Calculated properties

With DD-PBE0 on HSE06 geometries, we obtain for a Be_Ga-H_i pair in monoclinic Ga2O3 (charge +1, spin 1/2, on the Ga site with 4 O at a mean 1.84 Å, about C1 symmetry, nucleus: Ga with 4 O at 1.83 to 1.87 Å, 3.23 Å from the atom with the most spin) a quadrupole coupling eQVzz/h of ⁶⁹Ga of 21.0 MHz and a net spin on the atom (in its Voronoi cell) of -0.003 electrons. With DD-PBE0 on HSE06 geometries, we obtain for a F_N-Mn_Ga pair in wurtzite GaN in P63mc (charge +1, spin 5/2, about Cs symmetry, nucleus: Ga with 4 N at 1.90 to 1.96 Å, 3.24 Å from the atom with the most spin) a quadrupole coupling eQVzz/h of ⁶⁹Ga of -12.4 MHz and a net spin on the atom (in its Voronoi cell) of 0.010 electrons. Calculations on a C_O-Ga_Al pair in α-Al2O3 (charge 0, spin 1, about C1 symmetry, nucleus: Ga with 1 C at 1.90 Å and 5 O at 1.90 to 2.11 Å, part of the defect, 1.9 Å from the atom with the most spin) with PBEsol on HSE06 geometries yield a quadrupole coupling eQVzz/h of ⁶⁹Ga of -43.4 MHz and a net spin on the atom (in its Voronoi cell) of 0.027 electrons.